Computed values

- NaAlP2Se6, neutral Al-on-Na antisite in a sheet, 40-atom cell: WC ionization energy 4.20 eV
- Cu2SiS2Se (010) [Imm2, No. 44], 16.5 Å film: DFT-r2SCAN ionization energy 4.65 eV
- zinc-blende ZnPo (110), 6.7 Å film: DFT-r2SCAN ionization energy 4.98 eV
- ordered CdSe0.75Te0.25 (11-20) [R3m, No. 160], 6.6 Å film: DFT-r2SCAN ionization energy 5.76 eV
- BeZnS2 [Cm], (010) surface, 7.2 Å film: DFT-PBEsol ionization energy 6.30 eV
- HgZn4SeTe4 [Cm], (010) surface, 8.6 Å film: DFT-HSE06 ionization energy 5.78 eV
- BaI2O6 (110) [C2/c, No. 15], 12.3 Å film: vdW-DF-cx ionization energy 6.29 eV
- Cd3Hg2STe4 (11-20) [R3m, No. 160], 4.5 Å film: DFT-r2SCAN ionization energy 5.54 eV
- hexalithium uranate (Li6UO6) [R-3m, No. 166], (10-11) surface plane, 10.3 Å film: HISS+SOC ionization energy 6.10 eV
- In3Al2As4Sb (010) [Imm2, No. 44], 4.3 Å film: DFT-r2SCAN ionization energy 4.97 eV
- strontium platinum oxide (SrPtO3) [R-3, No. 148], (11-20) surface plane, 11.1 Å film: DFT-PBEsol ionization energy 4.59 eV
- Ba2PdPH (010) [P2_1/m, No. 11], 8.8 Å film: MS2 ionization energy 2.58 eV
- cesium lead thallium bromide (CsPbTlBr6) [P312, No. 149], (11-20) surface plane, 11.3 Å film: DFT-PBEsol ionization energy 6.38 eV
- thallium zinc fluoride (Tl2ZnF4) [I4/mmm, No. 139], (100) surface plane, 10.3 Å film: EV93 ionization energy 5.49 eV
- YSiTe3 [P-31m], sheet, 1 layer: v2-sregTM ionization energy 5.85 eV
- wolframite nickel(II) tungstate (110), 7.1 Å film: DFT-r2SCAN (remark: not the ground state) ionization energy 7.72 eV
- ZnVO3 [Cmcm], (010) surface, 15.2 Å film: HSEsol ionization energy 7.04 eV
- ZrSeTe [P2_1/m, No. 11], 2D sheet, 2 layers: DFT-r2SCAN ionization energy 5.11 eV
- ordered Hg0.5Zn0.5S (010) [Pmc2_1, No. 26], 20.7 Å film: HSEsol ionization energy 6.31 eV
- rubidium titanium selenide (RbTiSe2), (001)-oriented slab, about 8 Å thick (on the ordered crystal's own axes): DFT-HSE06 ionization energy 4.86 eV
- vanadium oxyphosphate (VPO5) [P4/nmm, No. 129], 2D sheet, 2 layers: HSE06+D3 ionization energy 8.79 eV
- SrMg2F6 [P-31m], (11-20) surface, 5.2 Å film: HSEsol ionization energy 10.01 eV
- strontium indium aluminum telluride (SrInAlTe4), (100)-oriented slab, about 12 Å thick (on the ordered crystal's own axes), with S for the outermost Te: optB88-vdW ionization energy 5.65 eV
- Al4AsSb3 [P3m1], (11-20) surface, 4.3 Å film: DFT-r2SCAN ionization energy 5.61 eV
- rubidium silanide (RbSiH3) [P2_1/m, No. 11], (100) surface plane, 13.8 Å film: HISS+SOC ionization energy 5.15 eV
- chromium aluminum fluoride (CrAlF6) [R-3, No. 148], (11-20) surface plane, 9.9 Å film: DFT-HSE06 ionization energy 10.13 eV
- CrCdO6I (11-20) [P312, No. 149], 5.1 Å film: r2SCAN+rVV10 (remark: not the ground state) ionization energy 6.04 eV
- elpasolite Rb2NaNiF6 (110), 11.8 Å film: DFT-r2SCAN ionization energy 6.18 eV
- InSb [P42/mnm], (100) surface, 11.9 Å film: DFT (LDA) ionization energy 4.82 eV; vs measured: InSb (F-43m): ionisation energy 4.8 eV (sum of gap and electron affinity)
- BaCuSb [P63/mmc], (11-20) surface, 6.8 Å film: N12-SX ionization energy 3.54 eV
- cesium lead chloride (CsPb2Cl5) [Immm, No. 71], (100) surface plane, 10.8 Å film: DFT-PBEsol ionization energy 6.10 eV
- GdSI [Pmmn, No. 59], 2D sheet, 2 layers: HSE06+D3(BJ) ionization energy 7.20 eV